cubic perovskite CsCdCl$_3$, neutral Cd vacancy, 40-atom cell, chemical potentials of the pure elements by r2SCAN => E$_{form}$ 5.6 eV
TaPtSe3Te (Cm), sheet, 4 layers by r²SCAN+D3(BJ) => density of states within about 0.2 eV of the Fermi energy 0.554 states/eV per atom